Relaxed structures from a DFT study of these cases:
- HfCl4 adsorbed on a full inhibitor layer of 3-hexyne (bound by hexyne + H* → C6H11*; 2.7 per nm²) on amorphous WO3 with 4.1 OH per nm² (a model of tungsten's native oxide)
- the reaction O-H* + HfCl4 → O-HfCl3* + HCl at a full inhibitor layer of 3-hexyne (bound by hexyne + H* → C6H11*; 2.7 per nm²) on amorphous WO3 with 4.1 OH per nm² (a model of tungsten's native oxide)
- the reaction O-[C6H11]* + HfCl4 → O-HfCl3* + [C6H11]Cl at a full inhibitor layer of 3-hexyne (bound by hexyne + H* → C6H11*; 2.7 per nm²) on amorphous WO3 with 4.1 OH per nm² (a model of tungsten's native oxide)
- HfCl4 adsorbed on a full inhibitor layer of 3-hexyne (bound by hexyne + H* → C6H11*; 2.7 per nm²), less one molecule per cell, on amorphous WO3 with 4.1 OH per nm² (a model of tungsten's native oxide)
- the reaction O-H* + HfCl4 → O-HfCl3* + HCl at a full inhibitor layer of 3-hexyne (bound by hexyne + H* → C6H11*; 2.7 per nm²), less one molecule per cell, on amorphous WO3 with 4.1 OH per nm² (a model of tungsten's native oxide)
- the reaction O-[C6H11]* + HfCl4 → O-HfCl3* + [C6H11]Cl at a full inhibitor layer of 3-hexyne (bound by hexyne + H* → C6H11*; 2.7 per nm²), less one molecule per cell, on amorphous WO3 with 4.1 OH per nm² (a model of tungsten's native oxide)

They can include metastable forms and reference structures, such as a clean host or a free molecule. Learned potentials proposed many of the starting structures, and made any amorphous part.

A slab (C24H46O75W24), relaxed in r2SCAN+rVV10 with the first 41 atoms held:
169
Lattice="13 0 0 -6.5 11.2583 0 0 0 30" pbc="T T F"
O 9.265 6.312 6
O 4.03 7.802 6.834
O 5.083 1.396 6.901
O 6.802 7.093 6.995
W 8.525 6.497 7.505
O 9.619 2.319 7.848
W 5.19 7.299 7.954
O -4.59 11.031 8.09
O 8.461 4.839 8.161
O -3.351 7.589 8.39
W 5.209 1.922 8.495
O -0.436 8.037 8.541
O 4.078 3.421 8.591
O 6.772 2.964 8.651
O 0 2.267 8.779
O 4.562 5.848 8.786
O 1.914 5.646 9.039
W 8.707 3.062 9.056
O 5.324 8.605 9.173
O 6.236 0.538 9.312
O -2.498 9.727 9.434
O 3.776 1.086 9.534
O 7.17 6.813 9.628
W -1.751 8.041 9.59
W 3.143 4.679 9.686
W -3.952 10.958 9.659
O -5.116 9.355 10.006
O -2.032 6.262 10.066
O 8.383 1.628 10.191
O 9.856 3.882 10.182
O 2.038 3.284 10.321
W 0.402 2.379 10.408
O 1.269 0.734 10.642
W 6.707 8.163 10.662
O -0.513 4.042 10.75
W 7.045 0.512 11.014
O 11.819 1.503 11.228
O 2.555 7.682 11.188
O 1.342 10.29 11.179
O 3.686 5.254 11.291
O -0.996 8.367 11.286
O 5.684 9.83 11.32
W -1.936 4.948 11.433
O 5.268 7.299 11.638
O 5.367 0.189 11.731
O -3.502 10.382 11.776
O 9.24 5.762 11.958
O 7.755 7.91 12.19
W 5.135 11.239 12.223
O -1.016 6.101 12.444
W 3.569 7.03 12.378
O 7.278 1.62 12.536
O 3.232 1.672 12.62
O 3.482 11.003 12.726
O 0.651 2.771 12.796
O 10.564 3.735 12.76
W 3.889 0.137 12.93
W -0.708 8.167 13.187
W 8.753 6.788 13.335
O -2.713 7.7 13.433
O 1.005 8.691 13.36
O 2.314 6.055 13.502
O 3.604 8.465 13.567
O -1.361 9.711 13.664
O 6.136 11.239 13.673
O 4.604 5.863 14.048
O 7.212 5.922 13.972
O 5.306 0.949 14.215
O 6.221 3.487 14.288
W 6.866 1.793 14.382
W 2.437 9.759 14.447
O 8.682 2.764 14.531
W 0.753 3.242 14.467
O 9.642 5.424 14.513
O -3.671 10.881 14.531
O 1.432 11.249 14.458
O 2.653 3.487 14.565
W 10.195 3.679 14.662
O -0.85 4.095 14.67
O 10.994 1.813 14.759
O -0.55 7.187 14.837
O 8.201 8.158 14.889
W 3.153 5.24 15.054
H -1.339 6.685 15.101
O 4.009 10.486 15.339
W 6.224 5.163 15.384
O 0.492 1.798 15.477
H 0.556 5.734 15.455
O 1.171 4.976 15.554
W -4.604 9.769 15.615
W 11.82 0.49 15.681
O 1.899 8.967 15.843
O 4.544 4.408 16.021
O 6.787 10.475 16.097
O 6.934 1.698 16.232
O 5.894 6.761 16.302
H 4.178 1.7 16.545
O 10.349 3.879 16.526
O 7.412 4.583 16.46
O 2.992 6.454 16.457
H -3.193 6.331 16.724
H -0.972 10.865 16.76
H 4.318 8.469 16.944
O -3.709 9.544 17.053
O 11.492 0.925 17.293
C -1.951 4.773 17.301
C -2.328 6.059 17.32
H -0.328 3.425 17.445
C 6.046 7.489 17.446
C 4.269 1.205 17.513
C 6.754 1.188 17.473
H -1.68 8.063 17.536
C 5.53 0.336 17.578
H 8.011 6.743 17.593
H 1.272 7.911 17.586
H 3.379 0.6 17.684
C 5.1 8.409 17.692
C 2.715 6.439 17.808
H 2.419 3.664 18.089
C -0.851 4.14 18.087
H 4.421 5.201 18.11
C -1.664 7.136 18.117
H 8.368 2.291 18.158
H 4.312 1.98 18.279
H -0.617 6.879 18.266
C 7.244 7.129 18.266
C 1.791 7.274 18.29
C 7.581 1.597 18.447
H -0.129 4.908 18.368
H 4.302 10.15 18.526
H -0.95 11.034 18.514
C 3.508 5.471 18.634
H 7.645 8.038 18.709
H 6.853 10.307 18.834
H 6.617 5.153 18.928
C 4.921 9.315 18.869
H 10.924 2.628 19.024
C 2.716 4.212 18.986
C -1.371 3.403 19.321
C 6.977 6.089 19.356
H -3.354 7.721 19.352
H 0.244 9.197 19.426
H 1.811 4.464 19.54
C -2.322 7.396 19.475
H 3.315 3.541 19.604
H 3.812 5.981 19.552
H 4.297 8.793 19.611
C 6.154 9.89 19.562
C 1.462 7.44 19.74
H 1.922 9.557 19.811
C 7.471 1.237 19.892
H -0.55 2.916 19.852
H 7.901 5.871 19.896
H 6.881 0.327 20.017
H 9.461 0.368 20.02
H -1.869 4.092 20.006
H 0.622 6.792 20.025
H -1.79 8.18 20.02
C 1.091 8.889 20.043
H -2.319 6.492 20.089
H 6.238 6.452 20.073
H 6.683 9.15 20.164
H 5.85 10.698 20.23
H 6.918 2.028 20.417
H 2.3 7.124 20.369
C 8.834 1.079 20.563
H 9.366 2.03 20.587
H 0.82 9.026 21.092
H 8.727 0.727 21.59

A slab (C24Cl4H46HfO75W24), relaxed in r2SCAN+rVV10 with the first 41 atoms held:
174
Lattice="13 0 0 -6.5 11.2583 0 0 0 30" pbc="T T F"
O 9.265 6.312 6
O 4.03 7.802 6.834
O 5.083 1.396 6.901
O 6.802 7.093 6.995
W 8.525 6.497 7.505
O 9.619 2.319 7.848
W 5.19 7.299 7.954
O -4.59 11.031 8.09
O 8.461 4.839 8.161
O -3.351 7.589 8.39
W 5.209 1.922 8.495
O -0.436 8.037 8.541
O 4.078 3.421 8.591
O 6.772 2.964 8.651
O 0 2.267 8.779
O 4.562 5.848 8.786
O 1.914 5.646 9.039
W 8.707 3.062 9.056
O 5.324 8.605 9.173
O 6.236 0.538 9.312
O -2.498 9.727 9.434
O 3.776 1.086 9.534
O 7.17 6.813 9.628
W -1.751 8.041 9.59
W 3.143 4.679 9.686
W -3.952 10.958 9.659
O -5.116 9.355 10.006
O -2.032 6.262 10.066
O 8.383 1.628 10.191
O 9.856 3.882 10.182
O 2.038 3.284 10.321
W 0.402 2.379 10.408
O 1.269 0.734 10.642
W 6.707 8.163 10.662
O -0.513 4.042 10.75
W 7.045 0.512 11.014
O 11.819 1.503 11.228
O 2.555 7.682 11.188
O 1.342 10.29 11.179
O 3.686 5.254 11.291
O -0.996 8.367 11.286
O 5.643 9.831 11.268
W -1.941 4.918 11.46
O 5.285 7.299 11.644
O 5.347 0.189 11.702
O -3.506 10.356 11.758
O 9.234 5.725 12.014
O 7.77 7.911 12.207
W 5.11 11.232 12.183
O -1.005 6.101 12.435
W 3.575 7.049 12.383
O 7.277 1.594 12.532
O 3.163 1.621 12.682
O 3.462 11.019 12.704
O 0.624 2.897 12.781
O 10.601 3.748 12.795
W 3.894 0.103 12.916
W -0.704 8.139 13.167
W 8.742 6.787 13.352
O -2.697 7.665 13.445
O 1.013 8.697 13.376
O 2.329 6.123 13.533
O 3.621 8.516 13.527
O 6.184 11.186 13.598
O -1.349 9.683 13.652
O 7.229 5.911 13.998
O 4.62 5.966 14.116
O 5.314 0.942 14.15
O 6.226 3.515 14.207
W 6.85 1.82 14.394
W 2.405 9.752 14.437
O 7.932 0.003 14.532
O 8.685 2.734 14.517
W 0.76 3.328 14.458
O 2.651 3.598 14.531
O -3.602 10.754 14.523
O 11.061 1.764 14.562
O 9.659 5.391 14.655
W 10.188 3.663 14.777
O -0.879 4.111 14.779
O -0.541 7.127 14.802
O 8.246 8.084 14.942
H -1.307 6.553 14.96
W 3.164 5.326 15.102
O 4.065 10.483 15.287
O 0.56 1.819 15.358
W 6.233 5.141 15.409
W 11.889 0.463 15.472
H 0.567 5.831 15.471
O 1.18 5.068 15.578
W -4.558 9.708 15.639
H 3.519 1.891 15.753
O 1.957 8.937 15.848
O 4.559 4.401 15.997
O 6.84 10.504 15.976
O 6.626 1.819 16.239
O 7.415 4.46 16.428
O 6.037 6.723 16.424
H -1.599 11.204 16.377
O 10.297 3.383 16.59
O 3.114 6.479 16.561
H -1.13 8.883 16.686
C 3.462 1.519 16.772
H 2.545 0.935 16.884
C 4.69 0.695 17.144
O 11.614 1.022 17.113
O -3.719 9.533 17.114
H -2.683 7.132 17.213
H 5.114 8.929 17.202
C 5.899 1.547 17.356
H 3.371 2.376 17.436
H 0.192 8 17.403
C 6.525 7.424 17.492
H 8.225 6.162 17.606
C -0.833 8.333 17.58
C -1.749 7.156 17.765
C 5.963 8.608 17.801
Cl 9.007 0.479 17.869
C 3.128 6.51 17.942
H 4.41 4.812 18.03
H 2.424 8.489 18.047
H 4.49 0.152 18.061
H 1.927 4.022 18.159
Hf 10.482 2.329 18.315
C 7.616 6.771 18.273
H 6.828 10.445 18.362
C 6.286 2.075 18.527
H 7.166 2.706 18.528
C 3.646 5.287 18.638
C 2.754 7.616 18.599
C -1.502 6.215 18.67
H 8.272 7.538 18.685
H -0.207 10.106 18.673
C -0.878 9.253 18.8
C 6.451 9.544 18.862
C 2.576 4.26 19.004
Cl -2.763 5.024 19.038
H 6.476 5.065 18.979
H -1.894 9.613 18.965
H 0.439 6.755 19.228
H 3.035 3.331 19.344
H 4.483 10.325 19.336
Cl -0.4 2.457 19.397
H 0.077 5.046 19.373
C 7.044 5.898 19.392
H 7.3 9.119 19.397
H 4.147 5.625 19.546
C -0.323 6.044 19.553
H 4.67 1.35 19.736
H -0.578 8.714 19.696
H 1.944 4.623 19.812
C 5.675 1.764 19.854
C 5.386 10 19.856
H 7.832 5.484 20.018
H 6.375 6.484 20.028
C 2.838 7.685 20.1
H 2.518 9.836 20.216
H 6.282 0.969 20.311
Cl 9.274 2.47 20.394
H 5.023 3.757 20.44
H 3.895 7.638 20.387
H 5.756 10.84 20.445
H 2.39 6.79 20.544
H 5.11 9.202 20.544
H 1.118 8.877 20.672
C 2.205 8.923 20.722
C 5.642 2.944 20.822
H 6.646 3.335 20.988
C -0.617 6.191 21.046
H -1.066 7.16 21.273
H -1.297 5.41 21.387
H 0.307 6.101 21.62
H 5.234 2.635 21.786
H 2.483 9.006 21.774

A slab (C18Cl3H35HfO75W24), relaxed in r2SCAN+rVV10 with the first 41 atoms held:
156
Lattice="13 0 0 -6.5 11.2583 0 0 0 30" pbc="T T F"
O 9.265 6.312 6
O 4.03 7.802 6.834
O 5.083 1.396 6.901
O 6.802 7.093 6.995
W 8.525 6.497 7.505
O 9.619 2.319 7.848
W 5.19 7.299 7.954
O -4.59 11.031 8.09
O 8.461 4.839 8.161
O -3.351 7.589 8.39
W 5.209 1.922 8.495
O -0.436 8.037 8.541
O 4.078 3.421 8.591
O 6.772 2.964 8.651
O 0 2.267 8.779
O 4.562 5.848 8.786
O 1.914 5.646 9.039
W 8.707 3.062 9.056
O 5.324 8.605 9.173
O 6.236 0.538 9.312
O -2.498 9.727 9.434
O 3.776 1.086 9.534
O 7.17 6.813 9.628
W -1.751 8.041 9.59
W 3.143 4.679 9.686
W -3.952 10.958 9.659
O -5.116 9.355 10.006
O -2.032 6.262 10.066
O 8.383 1.628 10.191
O 9.856 3.882 10.182
O 2.038 3.284 10.321
W 0.402 2.379 10.408
O 1.269 0.734 10.642
W 6.707 8.163 10.662
O -0.513 4.042 10.75
W 7.045 0.512 11.014
O 11.819 1.503 11.228
O 2.555 7.682 11.188
O 1.342 10.29 11.179
O 3.686 5.254 11.291
O -0.996 8.367 11.286
O 5.682 9.844 11.291
W -1.939 4.93 11.446
O 5.279 7.307 11.642
O 5.361 0.177 11.723
O -3.51 10.374 11.771
O 9.234 5.736 12.018
O 7.758 7.898 12.2
W 5.134 11.235 12.211
O -1.017 6.106 12.444
W 3.57 7.034 12.378
O 7.249 1.649 12.508
O 3.212 1.657 12.644
O 3.485 10.976 12.694
O 0.676 2.855 12.774
O 10.598 3.737 12.766
W 3.886 0.124 12.929
W -0.736 8.139 13.181
W 8.726 6.788 13.361
O 0.991 8.659 13.396
O 2.342 6.043 13.468
O -2.717 7.678 13.455
O 3.596 8.465 13.577
O -1.371 9.691 13.651
O 6.154 11.172 13.666
O 7.248 5.876 14.03
O 4.632 5.902 14.103
O 5.313 0.934 14.185
O 6.153 3.488 14.31
O 7.949 0.005 14.402
W 6.851 1.817 14.368
W 2.384 9.738 14.43
O 8.663 2.796 14.46
W 0.778 3.279 14.456
O -3.658 10.846 14.535
O 11.006 1.744 14.57
O 2.678 3.52 14.622
O 9.685 5.423 14.636
W 10.185 3.685 14.711
O -0.863 4.065 14.715
O -0.58 7.15 14.841
O 8.177 8.172 14.876
H -1.382 6.644 15.043
W 3.16 5.293 15.079
H 0.543 5.803 15.348
O 4.029 10.479 15.33
O 0.503 1.782 15.363
W 11.821 0.482 15.542
O 1.163 5.048 15.476
W 6.227 5.142 15.464
W -4.613 9.768 15.635
O 1.882 9.055 15.89
O 4.534 4.516 16.138
O 6.792 10.553 16.085
O 6.886 1.658 16.212
H 4.028 1.988 16.323
O 2.95 6.583 16.383
O 6.12 6.757 16.409
H -1.333 11.004 16.449
O 10.339 3.468 16.527
O 7.404 4.431 16.464
H 0.612 7.291 17.081
O -3.712 9.536 17.061
O 11.485 1.139 17.155
C 3.99 1.391 17.235
H 5.074 8.825 17.217
C 5.162 0.409 17.32
H 3.036 0.862 17.261
C 6.47 1.129 17.397
H 8.392 6.303 17.538
C 6.6 7.45 17.486
C 2.503 6.676 17.694
C 5.94 8.571 17.825
C 1.252 7.069 17.929
H 4.009 2.076 18.085
Hf 11.268 2.986 18.227
H 4.518 6.365 18.241
C 7.725 6.815 18.235
H -1.447 11.028 18.196
H 8.093 2.005 18.323
Cl 0.594 3.156 18.288
C 7.206 1.399 18.482
H 3.374 4.162 18.617
H -1.058 8.413 18.594
H 6.354 10.487 18.611
C 3.542 6.323 18.715
H 8.319 7.595 18.714
H 6.609 5.036 18.829
H 0.342 9.427 18.956
C 6.243 9.46 18.98
Cl -2.222 5.149 19.059
C 7.209 5.825 19.285
C 0.678 7.31 19.284
C -0.218 8.548 19.281
C 3.344 4.956 19.364
H 7.192 9.189 19.445
H 3.54 7.097 19.486
H 0.088 6.441 19.594
H 4.159 9.681 19.571
H 8.046 5.351 19.798
H 6.004 0.388 19.93
C 6.887 1.027 19.886
H 2.387 4.894 19.881
Cl 10.396 1.765 20.029
H 6.592 6.338 20.027
H 1.477 7.419 20.023
C 5.124 9.451 20.029
H 4.141 4.77 20.088
H 7.72 0.446 20.299
H -0.624 8.744 20.275
H 5.831 2.856 20.394
H 5.05 8.476 20.512
H 7.561 2.907 20.742
C 6.677 2.269 20.758
H 5.315 10.202 20.796
H 6.48 1.987 21.794

A molecule (C6ClH11), relaxed in r2SCAN+rVV10:
18
C6ClH11
H -0.724 -0.913 -1.94
C 0.037 -1.22 2.374
C 0.824 -0.673 1.182
C 0.275 -1.118 -0.134
C -0.411 -0.412 -1.029
C -0.775 1.034 -0.915
C -0.039 1.895 -1.944
H -0.993 -0.861 2.351
H 0.491 -0.902 3.313
H 0.015 -2.31 2.357
H 1.866 -0.999 1.251
H 0.831 0.418 1.209
H -1.854 1.133 -1.076
H -0.58 1.409 0.091
H 1.038 1.864 -1.774
H -0.365 2.935 -1.891
H -0.224 1.535 -2.958
Cl 0.585 -2.816 -0.467

A slab (C18Cl4H36HfO75W24), relaxed in r2SCAN+rVV10 with the first 41 atoms held:
158
Lattice="13 0 0 -6.5 11.2583 0 0 0 30" pbc="T T F"
O 9.265 6.312 6
O 4.03 7.802 6.834
O 5.083 1.396 6.901
O 6.802 7.093 6.995
W 8.525 6.497 7.505
O 9.619 2.319 7.848
W 5.19 7.299 7.954
O -4.59 11.031 8.09
O 8.461 4.839 8.161
O -3.351 7.589 8.39
W 5.209 1.922 8.495
O -0.436 8.037 8.541
O 4.078 3.421 8.591
O 6.772 2.964 8.651
O 0 2.267 8.779
O 4.562 5.848 8.786
O 1.914 5.646 9.039
W 8.707 3.062 9.056
O 5.324 8.605 9.173
O 6.236 0.538 9.312
O -2.498 9.727 9.434
O 3.776 1.086 9.534
O 7.17 6.813 9.628
W -1.751 8.041 9.59
W 3.143 4.679 9.686
W -3.952 10.958 9.659
O -5.116 9.355 10.006
O -2.032 6.262 10.066
O 8.383 1.628 10.191
O 9.856 3.882 10.182
O 2.038 3.284 10.321
W 0.402 2.379 10.408
O 1.269 0.734 10.642
W 6.707 8.163 10.662
O -0.513 4.042 10.75
W 7.045 0.512 11.014
O 11.819 1.503 11.228
O 2.555 7.682 11.188
O 1.342 10.29 11.179
O 3.686 5.254 11.291
O -0.996 8.367 11.286
O 5.679 9.82 11.302
W -1.939 4.951 11.439
O 5.241 7.301 11.623
O 5.381 0.138 11.73
O -3.491 10.348 11.732
O 9.227 5.689 11.986
O 7.709 7.825 12.195
W 5.13 11.229 12.208
O -1.012 6.112 12.43
W 3.577 7.048 12.364
O 7.246 1.66 12.534
O 3.222 1.628 12.597
O 3.474 10.988 12.701
O 0.54 2.571 12.804
O 10.67 3.744 12.829
W 3.879 0.093 12.91
W -0.711 8.175 13.184
O -2.752 7.708 13.322
O 1.011 8.774 13.324
W 8.764 6.739 13.371
O 2.199 6.1 13.451
O 3.592 8.435 13.587
O -1.383 9.686 13.731
O 6.114 11.189 13.663
O 4.563 5.805 14.056
O 7.214 5.876 14.09
O 5.297 0.916 14.172
O 2.539 3.622 14.182
O 7.94 0.047 14.412
W 6.821 1.787 14.394
O 6.111 3.47 14.448
W 2.386 9.782 14.417
O -3.744 10.806 14.426
W 0.772 3.065 14.452
O 9.698 5.431 14.525
O 8.685 2.837 14.581
W 10.238 3.656 14.698
O -0.564 4.229 14.737
O 11.109 1.886 14.773
H -0.698 6.218 14.795
O -0.558 7.181 14.755
W 3.018 5.297 14.91
O 8.226 8.119 14.899
O 3.995 10.529 15.289
O 0.555 1.623 15.482
W 6.182 5.165 15.475
W -4.611 9.744 15.607
W 11.846 0.441 15.699
O 1.871 9.083 15.866
O 2.553 6.652 16.04
O 6.742 10.379 16.113
O 6.925 1.562 16.226
O 4.342 4.557 16.171
O 1.699 4.198 16.323
O 5.853 6.768 16.376
Cl 3.534 1.578 16.529
O 10.477 3.918 16.526
H -2.558 6.457 16.526
O 7.344 4.572 16.557
H -0.781 10.736 16.578
H 1.072 4.759 16.807
H 2.514 6.568 17.034
O -3.642 9.556 16.991
C 7.224 0.778 17.3
O 11.475 0.879 17.297
C -1.881 6.053 17.271
H 4.257 8.429 17.293
C -1.785 4.722 17.373
H 8.127 6.851 17.44
C 6.105 7.492 17.501
H 0.476 9.941 17.502
C -0.158 10.831 17.472
H -1.005 7.951 17.551
H 8.705 2.126 17.829
H -0.434 3.155 17.826
Hf 3.34 3.517 17.862
C 5.162 8.364 17.894
C 8.226 1.186 18.089
C -1.144 7.035 18.13
C 7.421 7.242 18.178
C -0.977 3.944 18.353
H -0.142 6.663 18.369
H 7.819 8.204 18.508
H -1.766 10.06 18.686
C -1.047 10.877 18.717
H 4.894 0.549 18.771
H -0.237 4.604 18.812
Cl 2.704 5.743 18.794
H 5.074 10.258 18.818
H 10.457 2.605 19.001
Cl 5.336 3.337 19.048
H 7.039 5.293 19.053
C 5.237 9.215 19.111
H -2.857 7.793 19.23
H 9.771 0.389 19.284
C 8.681 0.48 19.317
H 1.781 10.723 19.341
Cl 1.871 2.443 19.356
C -1.829 3.295 19.444
C 7.346 6.286 19.369
C -1.876 7.361 19.435
H 6.231 9.167 19.56
H -0.458 10.784 19.63
H 3.181 8.832 19.711
H 8.325 6.206 19.843
H 10.623 4.049 20.012
H -2.017 6.459 20.035
H -1.307 8.079 20.027
H -1.194 2.731 20.128
H 6.632 6.642 20.113
C 4.18 8.821 20.15
H 4.36 7.814 20.527
C 8.283 1.228 20.596
H 8.676 2.246 20.59
H 7.198 1.295 20.685
H 4.192 9.518 20.99
H 8.675 0.717 21.478

A slab (C18H36O75W24), relaxed in r2SCAN+rVV10 with the first 41 atoms held:
153
Lattice="13 0 0 -6.5 11.2583 0 0 0 30" pbc="T T F"
O 9.265 6.312 6
O 4.03 7.802 6.834
O 5.083 1.396 6.901
O 6.802 7.093 6.995
W 8.525 6.497 7.505
O 9.619 2.319 7.848
W 5.19 7.299 7.954
O -4.59 11.031 8.09
O 8.461 4.839 8.161
O -3.351 7.589 8.39
W 5.209 1.922 8.495
O -0.436 8.037 8.541
O 4.078 3.421 8.591
O 6.772 2.964 8.651
O 0 2.267 8.779
O 4.562 5.848 8.786
O 1.914 5.646 9.039
W 8.707 3.062 9.056
O 5.324 8.605 9.173
O 6.236 0.538 9.312
O -2.498 9.727 9.434
O 3.776 1.086 9.534
O 7.17 6.813 9.628
W -1.751 8.041 9.59
W 3.143 4.679 9.686
W -3.952 10.958 9.659
O -5.116 9.355 10.006
O -2.032 6.262 10.066
O 8.383 1.628 10.191
O 9.856 3.882 10.182
O 2.038 3.284 10.321
W 0.402 2.379 10.408
O 1.269 0.734 10.642
W 6.707 8.163 10.662
O -0.513 4.042 10.75
W 7.045 0.512 11.014
O 11.819 1.503 11.228
O 2.555 7.682 11.188
O 1.342 10.29 11.179
O 3.686 5.254 11.291
O -0.996 8.367 11.286
O 5.693 9.834 11.334
W -1.937 4.943 11.445
O 5.267 7.301 11.633
O 5.37 0.199 11.732
O -3.496 10.394 11.777
O 9.236 5.752 11.975
O 7.748 7.906 12.194
W 5.127 11.241 12.229
O -1.014 6.105 12.44
W 3.57 7.024 12.372
O 7.284 1.635 12.532
O 3.225 1.685 12.627
O 3.476 10.983 12.735
O 10.588 3.754 12.793
W 3.888 0.152 12.937
O 0.633 2.803 12.866
W -0.708 8.179 13.176
W 8.755 6.797 13.341
O -2.715 7.717 13.402
O 1.007 8.688 13.363
O 2.328 6.02 13.465
O 3.588 8.453 13.577
O 12.612 0.006 13.685
O -1.357 9.721 13.668
O 4.629 5.827 14.021
O 7.229 5.915 13.999
O 5.314 0.96 14.197
W 6.863 1.83 14.369
O 6.156 3.491 14.355
O 1.434 11.232 14.43
O 8.662 2.812 14.51
W 0.747 3.255 14.539
O 9.669 5.465 14.549
W 2.44 9.761 14.457
O -3.672 10.896 14.535
O 2.629 3.489 14.651
W 10.192 3.71 14.707
O 10.956 1.818 14.823
O -0.87 4.109 14.756
O -0.57 7.17 14.81
O 8.216 8.173 14.887
H -1.333 6.594 14.973
W 3.166 5.287 15.055
O 4.001 10.467 15.341
W 6.227 5.2 15.422
O 0.45 1.802 15.537
H 0.543 5.764 15.473
O 1.174 5.021 15.566
W -4.601 9.781 15.625
W 11.807 0.491 15.711
O 1.868 8.949 15.86
O 4.511 4.56 16.124
O 6.781 10.477 16.095
O 6.978 1.592 16.21
O 2.988 6.692 16.226
H 2.385 7.48 16.197
O 5.994 6.8 16.353
H -1.25 10.808 16.433
O 7.412 4.551 16.455
H 4.366 1.872 16.641
O 10.296 3.86 16.567
H -2.686 6.406 16.631
O -3.698 9.564 17.056
C 6.863 0.672 17.211
H -0.25 7.994 17.245
C 5.477 0.128 17.337
O 11.45 0.857 17.335
H 4.549 8.564 17.317
C 4.427 1.226 17.518
C -2.098 4.62 17.53
C -2.171 5.957 17.475
H 8.23 6.618 17.468
C 6.285 7.445 17.519
H 8.878 0.888 17.634
H 3.445 0.781 17.684
C 7.959 0.381 17.92
C 5.427 8.389 17.933
H 0.477 6.598 18.044
H -0.85 3.027 18.112
C 7.534 7.001 18.216
C -0.235 7.419 18.172
H -1.06 10.679 18.166
H 4.667 1.855 18.379
C -1.628 6.883 18.517
C -1.448 3.803 18.597
H -2.317 7.727 18.616
H 8.012 7.872 18.669
H 2.077 9.775 18.702
H 6.778 5.064 18.867
H 9.799 2.582 18.95
H 0.136 8.066 18.968
H 5.308 10.205 19.006
C 1.549 10.673 19.049
H -0.762 4.436 19.161
C 5.548 9.155 19.203
C 7.3 5.927 19.281
H 0.554 10.342 19.351
C 10.532 3.147 19.525
H -1.599 6.384 19.489
H 6.574 9.127 19.577
H 8.257 5.58 19.673
H 3.566 8.624 19.931
H 9.818 0.251 19.985
H 9.997 3.9 20.108
H 6.712 6.321 20.111
H 11.023 2.461 20.216
C 8.789 0.001 20.25
C 4.599 8.617 20.282
H 4.85 7.588 20.541
H 8.303 0.915 20.597
H 2.315 10.55 21.078
H 4.653 9.226 21.186
